{"formula": "sodium zinc sulfide Na₂Zn₅S₆", "sg": "P4̄m2", "case": "face: (1 0 0)", "xc": "r²SCAN+rVV10", "(100) surface energy (lowest-energy termination) [J/m^2]": 0.66}